DFT results

According to DFT-r2SCAN, PdGeAs4 (P21/c) has a mean Bader basin volume (Pd) of 17.3 Å³, a mean Bader basin volume (Ge) of 16.1 Å³ and a mean Bader basin volume (As) of 20.7 Å³.

According to r2SCAN shifted to the HSE06 gap, CaLa2Ta2N6 (I4/mmm) has a refractive index at 589 nm (across c) of 3.20 and a refractive index at 589 nm (along c) of 3.12.

According to r2SCAN + spin-orbit coupling, C13H10AgF3N4O3S (P-1) has a valence spin splitting of 0.00 meV, a valence spin splitting coefficient α of 0.00 eV Å, a conduction spin splitting of 0.00 meV and a conduction spin splitting coefficient α of 0.00 eV Å.

According to DFT-HSE06, C10H10O2S2 (C2/c) has a theoretical band gap of 4.5 eV.